Computed values

| formula | symmetry | method | remark | AgGaClBr₃–AgAlClBr₃ mixing energy (P1 endmembers as reference) [meV atom⁻¹] |
|---|---|---|---|---|
| GaAlAg₂Cl₂Br₆ | P1, triclinic | HSEsol | doubtful: it includes the strain energy of another functional's geometry | -0.095 |